First-principles data

a-Co-B-Mo (27 at.% B and 9 at.% Mo, balance Co) | DFT-r2SCAN (remark: a learned potential made the glass) | harmonic phonon specific heat at 100 K 0.207 J/(g K) | harmonic phonon specific heat at 150 K 0.300 J/(g K) | harmonic phonon specific heat at 200 K 0.360 J/(g K) | harmonic phonon specific heat at 250 K 0.399 J/(g K) | harmonic phonon specific heat at 300 K 0.425 J/(g K) | harmonic phonon specific heat at 400 K 0.456 J/(g K)
amorphous Ga36In33Sn31 oxide | r2SCAN+rVV10 (remark: a learned potential made the glass) | harmonic phonon specific heat at 500 K 0.469 J/(g K) | harmonic phonon specific heat at 600 K 0.484 J/(g K)
non-crystalline tin hafnium aluminum oxide (Hf/(Sn+Hf+Al) = 0.23, Al/(Sn+Hf+Al) = 0.21) | r2SCAN+rVV10 (remark: a learned potential made the glass) | harmonic phonon specific heat at 100 K 0.146 J/(g K) | harmonic phonon specific heat at 150 K 0.223 J/(g K) | harmonic phonon specific heat at 200 K 0.285 J/(g K) | harmonic phonon specific heat at 250 K 0.333 J/(g K) | harmonic phonon specific heat at 300 K 0.369 J/(g K) | harmonic phonon specific heat at 400 K 0.416 J/(g K)
non-crystalline Si0.674N0.326:H (5 at.% H, mass density 2.608 g cm⁻³) | r2SCAN+rVV10 (remark: a learned potential made the glass) | harmonic phonon specific heat at 100 K 0.229 J/(g K) | harmonic phonon specific heat at 150 K 0.393 J/(g K) | harmonic phonon specific heat at 200 K 0.530 J/(g K) | harmonic phonon specific heat at 250 K 0.640 J/(g K) | harmonic phonon specific heat at 300 K 0.726 J/(g K) | harmonic phonon specific heat at 400 K 0.846 J/(g K)
non-crystalline Te-Ge-Sn (36 at.% Ge and 5 at.% Sn, balance Te) | r2SCAN+rVV10 (remark: a learned potential made the glass) | harmonic phonon specific heat at 500 K 0.230 J/(g K) | harmonic phonon specific heat at 600 K 0.231 J/(g K)
non-crystalline Ge-As-Se (33 at.% As and 32 at.% Se, balance Ge) | r2SCAN+rVV10 (remark: a learned potential made the glass) | harmonic phonon specific heat at 100 K 0.222 J/(g K) | harmonic phonon specific heat at 150 K 0.270 J/(g K) | harmonic phonon specific heat at 200 K 0.293 J/(g K) | harmonic phonon specific heat at 250 K 0.306 J/(g K) | harmonic phonon specific heat at 300 K 0.313 J/(g K) | harmonic phonon specific heat at 400 K 0.320 J/(g K)
non-crystalline Te-Se-Ge (13 at.% Se and 10 at.% Ge, balance Te) | r2SCAN+rVV10 (remark: a learned potential made the glass) | harmonic phonon specific heat at 500 K 0.213 J/(g K) | harmonic phonon specific heat at 600 K 0.214 J/(g K)
amorphous Nb67La33 oxide | r2SCAN+rVV10 (remark: a learned potential made the glass) | harmonic phonon specific heat at 100 K 0.189 J/(g K) | harmonic phonon specific heat at 150 K 0.276 J/(g K) | harmonic phonon specific heat at 200 K 0.340 J/(g K) | harmonic phonon specific heat at 250 K 0.388 J/(g K) | harmonic phonon specific heat at 300 K 0.423 J/(g K) | harmonic phonon specific heat at 400 K 0.469 J/(g K)